Computed values

Crystal	Case	Method	Remark	Result
atomic H adsorbed on fluorinated anatase TiO2(001), with 4.7 terminal F per nm²	coverage 0.78 per nm²	RPBE-D3//r2SCAN+rVV10	not checked against measurements; a self-trapped state could be lower; the gap nearly closes, so it's sensitive to the cell and method; distant slab atoms move, so it may depend on the cell's size; the real surface's reconstruction is left out	adsorption energy (negative if bound) -1.93 eV; adsorption energy referenced to half a gas-phase H₂ molecule 0.35 eV
gaseous RuHCl3⁺	rearranged, cation of: trichlorohydridoruthenium	ωB97M-V//ωB97X-D3(BJ)	a ground state's spin is unsure	multiplicity of the electronic ground state 2
gaseous SnMe3(SiH3)	name: trimethyl(silyl)tin	B2GP-PLYP-D3(BJ)//ωB97X-D3(BJ)	not checked against measurements; the ion is at best metastable	EA_ad -0.32 eV; negative-ion vertical detachment energy 0.91 eV
H_i in a-In-Zn-O (In:Zn = 5:1)	mean of the samples	DD-PBE0	a learned potential made the glass; not checked against measurements	energy below the CB edge at which the formation energies of the most stable +1 site and the most stable -1 site cross (hydride only for charge -1) -1.03 eV
germanium	gold in an interstitial position, charge state +1	r2SCAN + T-matrix	not checked against measurements; rough, as an atom is too loosely held to be harmonic	ν_res for phonon scattering 1.0 THz
SiCl2N(C(CH3)(NCH(CH3)2))(CH(CH3)2) adsorbed on Ni-terminated δ-Ni2Si(100) (axes b < a < c)	-	RPBE//rev-vdW-DF2	the same calculation in rev-vdW-DF2 missed its lab check	E_f vs. CH₄(g), NH₃(g), SiH₄(g), HCl(g) and H₂(g) 6.61 eV
amorphous In-Ga oxide (In:Ga = 1:5)	O atom (bonded to 3 Ga; 2.48 Å from the defect) at interstitial H (charge -1; as H on metal; nearest metals Ga at 1.6 Å, Ga at 2.0 Å, Ga at 2.4 Å, In at 3.1 Å and Ga at 3.2 Å)	LAK on r2SCAN geometries	such values missed their lab check; a learned potential made the glass; usually not the lowest form at this charge; the sign means little, as η is near 1	¹⁷O quadrupole coupling C_Q (eQV_zz/h) 3.52 MHz
polar orthorhombic (Pca21) Hf0.5Zr0.5O2 with Mg on 3.12% of the cation sites and compensating vacancies on 1.56% of the O sites	clamped to the polar phase's (001) plane at -3% biaxial strain, in its own lowest orientation, one quasi-random Zr16Hf15MgO63 cell	r2SCAN+rVV10	-	effective coordination number around O 3.4; average bond length of O 2.124 Å